Formula	Case	Theory	Remark	Core-level V 2p3/2 binding-energy shift (relative to V bonded to 4 O in gaseous VO(OiPr)3) [eV]
silanol-terminated SiO2 (α-cristobalite, (101) face) with 4.9 single ≡Si–OH sites per nm²	V atom (in C3H7O2V; bonded to 2 O, and to 2 O of the surface) of the adsorbed product of the step O-VO(OiPr)2* + H → O-VO(OiPr)* + iPrOH (earlier: VO(OiPr)3 binds at O-H and loses OiPr as iPrOH), adsorbed at a surface density of 0.61 × 10¹⁴ per cm²	HSE06 ΔSCF on r2SCAN+rVV10 geometries	not checked against measurements; the product may have lower forms; about the mean of a spin-split line; less sure for a transition metal in a compound	-1.08